Computed values

compound & space group & case & functional & result \\
\hline
TiIn2AlO6 & R3 & +2% biaxial strain in the (0001) plane, other dimensions held & PBEsol+DMFT & largest lasting magnetic moment of any d shell in the paramagnetic regime 0.958 μB; maximum short-time (τ = 0) d-shell moment 1.331 μB \\
FeB & P$\bar{6}$m2 & uniaxial [1$\bar{1}$00] strain of +0.75% & PBEsol+DMFT & largest lasting magnetic moment of any d shell in the paramagnetic regime 0.174 μB; maximum short-time (τ = 0) d-shell moment 1.641 μB; quasiparticle mass renormalisation 1.386 \\